Calculated properties

Q: What does rev-vdW-DF2 give for the reaction Al(CH3O)(CH3)2* → Al(CH3)2* + CH3O* on Al-terminated Al3Ta(110) (remark: this method puts whole depositions too far uphill)?
A: The reaction energy E_rxn, non-interacting separate adsorbates is 0.58 eV.

Q: What does optB88-vdW//rev-vdW-DF2 give for the surface reaction MoOCl4(ads) + AlH3(ads) → AlH3Cl(ads) + MoOCl3(ads) on Mo(110) (remark: this method puts whole depositions too far uphill; a bond is so stretched that an adsorbate may be little more than its pieces)?
A: The reaction energy E_rxn, non-interacting separate adsorbates is -0.56 eV.

Q: What does rev-vdW-DF2 give for the reaction Al(N(CH3)2)2(Cp)* → Al(N(CH3)2)(Cp)* + N(CH3)2* on Al/Ir-terminated IrAl(110) (remark: this method puts whole depositions too far uphill)?
A: The reaction energy E_rxn, non-interacting separate adsorbates is 0.05 eV.

Task: estimate the rev-vdW-DF2 result for the reaction SiBr3I* → SiBr3* + I* on Si-terminated C49-TiSi2(021) (axes a < c < b) (remark: not checked against measurements).
Answer: reaction energy E_rxn, non-interacting separate adsorbates -1.40 eV

Q: What does rev-vdW-DF2 give for the reaction SiHOC(CF3)(CHC(CF3)(O))* → hfac* + SiH* on Ir(211) (hfac: hexafluoroacetylacetonate) (remark: not checked against measurements)?
A: The reaction energy E_rxn, non-interacting separate adsorbates is -0.51 eV.

Task: estimate the rev-vdW-DF2 result for SiH3N(CH3)2* dissociation into N(CH3)2* + SiH3* on the silicon-terminated (210) surface of TiSi (b < c < a setting) (remark: not checked against measurements).
Answer: reaction energy E_rxn, non-interacting separate adsorbates 0.11 eV

Task: estimate the RPBE//r2SCAN+rVV10 result for the etch step *NiF + *F → NiF2(g) (the Ni is an adatom, and takes F from the terrace) on NiAl(110) with 1.1 F per nm² on its terrace (0.92 nm² slab cell) (remark: not checked against measurements; the open-shell product is less sure).
Answer: ΔE_rxn including desorption of the products 2.71 eV, product desorption energy 2.59 eV and E_des of the product from its lowest-energy adsorbed state found 2.78 eV

Task: estimate the RPBE//rev-vdW-DF2 result for the reaction W(CH3)3(CH)* → W(CH3)3* + CH* on W(110) (remark: this method puts whole depositions too far uphill).
Answer: reaction energy E_rxn, non-interacting separate adsorbates -0.36 eV